First-principles data

1. bare m-ZrO2(-111) surface, Cl atom (bonded to Mo; Cl-Mo 2.28 Å) of intact adsorbed MoOCl4, adsorbed at an areal density of 0.75/nm²: r²SCAN ΔSCF on r²SCAN+rVV10 geometries (remark: its lab check passed, but had no case like this; partly dissociated, with a bond stretched by over 18%) core-level Cl 2p3/2 binding energy (from the vacuum level of the adsorbate-free surface, calibrated to one measured line) 204.09 eV
2. SnS-type SnSiSSe monolayer with Si and S on top and Sn and Se on the bottom, geometry optimization started from a polar phase: DFT-LDA (remark: not checked against measurements; another form is lower than the polar one) valence band maximum relative to the vacuum above -5.438 eV, conduction band minimum relative to the vacuum above -4.892 eV